We ran a collision-limit estimate on CCSD(T)//PBE0-D3(BJ) on the gas-phase reaction Si(OMe)3(Me-amd) → Si(OMe)2(Me-amd) + OMe (Me-amd: N,N'-dimethylacetamidinato) (remark: not checked against measurements) and found that its log10 k∞ (s⁻¹), upper bound, 200 °C is -32.0, its log10 k∞ (s⁻¹), upper bound, 300 °C is -23.0 and its log10 k∞ (s⁻¹), upper bound, 400 °C is -16.7.
We ran a collision-limit estimate on PBE0-D3(BJ) on the gas-phase reaction ZnMe2(PMe3) → ZnMe2 + PMe3 (remark: not checked against measurements) and found that its log10 k∞ (s⁻¹), upper bound, 200 °C is 13.0.
When the gas-phase reaction Ta(OH) → Ta + OH is calculated with a collision-limit estimate on r²SCAN-D4//PBE0-D3(BJ) (remark: not checked against measurements; spin-orbit coupling is treated only roughly), the log10 k∞ (s⁻¹), upper bound, 200 °C is -34.3, the log10 k∞ (s⁻¹), upper bound, 300 °C is -25.6 and the log10 k∞ (s⁻¹), upper bound, 400 °C is -19.4.
When the gas-phase reaction B(OSiMe3)3 → B(OSiMe3)2 + OSiMe3 is calculated with a collision-limit estimate on CCSD(T)//PBE0-D3(BJ) (remark: not checked against measurements), the log10 k∞ (s⁻¹), upper bound, 200 °C is -48.3, the log10 k∞ (s⁻¹), upper bound, 300 °C is -36.0 and the log10 k∞ (s⁻¹), upper bound, 400 °C is -27.4.
We ran a collision-limit estimate on ωB97M-V//PBE0-D3(BJ) on the gas-phase reaction Ru(MeCp)(dmpd) → Ru(dmpd) + MeCp (dmpd: 2,4-dimethylpentadienyl) (remark: not checked against measurements; unsure, as CCSD(T) disagrees) and found that its log10 k∞ (s⁻¹), upper bound, 200 °C is -36.0, its log10 k∞ (s⁻¹), upper bound, 300 °C is -25.9 and its log10 k∞ (s⁻¹), upper bound, 400 °C is -18.9.
When the gas-phase reaction [BaI2]2 → 2 BaI2 is calculated with a collision-limit estimate on ωB97M(2)//PBE0-D3(BJ) (remark: not checked against measurements), the log10 k∞ (s⁻¹), upper bound, 200 °C is -5.0, the log10 k∞ (s⁻¹), upper bound, 300 °C is -0.6 and the log10 k∞ (s⁻¹), upper bound, 400 °C is 2.5.
We ran a collision-limit estimate on ωB97M(2)//PBE0-D3(BJ) on the gas-phase reaction AlCl(NMe2)2 → Al(NMe2)2 + Cl (remark: not checked against measurements) and found that its log10 k∞ (s⁻¹), upper bound, 200 °C is -39.0, its log10 k∞ (s⁻¹), upper bound, 300 °C is -29.3 and its log10 k∞ (s⁻¹), upper bound, 400 °C is -22.4.
When the gas-phase reaction HfMe4 → HfMe3 + Me is calculated with a collision-limit estimate on PBE0-D3(BJ) (remark: not checked against measurements), the log10 k∞ (s⁻¹), upper bound, 200 °C is -18.1, the log10 k∞ (s⁻¹), upper bound, 300 °C is -11.7 and the log10 k∞ (s⁻¹), upper bound, 400 °C is -7.2.